DFT results

r²SCAN+rVV10//rev-vdW-DF2 run on an adlayer of OH on Mo/N-terminated β-Mo2N(001), 1.08 nm² cell (remark: not checked against measurements) finished: E_f per adsorbate at 12.0 nm⁻² (average, referenced to H2O(g) and H2(g)) = -1.13 eV, E_f per adsorbate at 13.0 nm⁻² (average, referenced to H2O(g) and H2(g)) = -1.03 eV, E_f per adsorbate at 14.8 nm⁻² (average, referenced to H2O(g) and H2(g)) = -0.78 eV, E_f per adsorbate at 16.7 nm⁻² (average, referenced to H2O(g) and H2(g)) = -0.56 eV
r²SCAN+rVV10//rev-vdW-DF2 run on atomic fluorine adsorbed as a layer on Ir(111), surface cell area 1.03 nm² finished: average formation energy per adsorbed species at 13.6 per square nanometre, relative to F2 in the gas phase = -2.61 eV, average formation energy per adsorbed species at 15.5 per square nanometre, relative to F2 in the gas phase = -2.61 eV, average formation energy per adsorbed species at 17.4 per square nanometre, relative to F2 in the gas phase = -2.26 eV
RPBE//rev-vdW-DF2 run on Al-terminated RuAl(100) with an adlayer of CH3O, surface cell area 1.07 nm² (remark: not checked against measurements) finished: E_f/adsorbate (mean) at 0.9 per nm², gas references CH4, H2O and H2 = 0.24 eV, E_f/adsorbate (mean) at 2.8 per nm², gas references CH4, H2O and H2 = 0.27 eV, E_f/adsorbate (mean) at 5.6 per nm², gas references CH4, H2O and H2 = 0.32 eV, E_f/adsorbate (mean) at 7.4 per nm², gas references CH4, H2O and H2 = 0.45 eV, E_f/adsorbate (mean) at 8.4 per nm², gas references CH4, H2O and H2 = 0.56 eV, E_f/adsorbate (mean) at 11.2 per nm², gas references CH4, H2O and H2 = 1.10 eV
rev-vdW-DF2 run on an adlayer of CH3C on Ru(0001), 1.02 nm² cell finished: E_f per adsorbate at 1.0 nm⁻² (average, referenced to CH4(g) and H2(g)) = 0.80 eV, E_f per adsorbate at 2.9 nm⁻² (average, referenced to CH4(g) and H2(g)) = 0.83 eV, E_f per adsorbate at 3.9 nm⁻² (average, referenced to CH4(g) and H2(g)) = 0.86 eV, E_f per adsorbate at 5.9 nm⁻² (average, referenced to CH4(g) and H2(g)) = 0.92 eV, E_f per adsorbate at 6.9 nm⁻² (average, referenced to CH4(g) and H2(g)) = 0.94 eV, E_f per adsorbate at 7.9 nm⁻² (average, referenced to CH4(g) and H2(g)) = 0.97 eV